First-principles data

## silicon (111) covered by calcium fluoride
r2SCAN+rVV10 results
remark: an idealized interface; not checked against measurements
clamped-ion inverse interface capacitance: 5.9 m²/F
extra SiO₂-equivalent thickness with electronic screening only: 2.0 Å